DFT results

Within HSE06 on r2SCAN geometries, an In atom (bonded to 6 O at 2.11 to 2.28 Å) in amorphous phase of InGaZnO₄ (270 K/ps quench) (defect-free, melt-quenched sample 8) (remark: such values missed their lab check, which had only other elements; a learned potential made the glass) is found to have a QCC C_Q for In-115 of -191 MHz.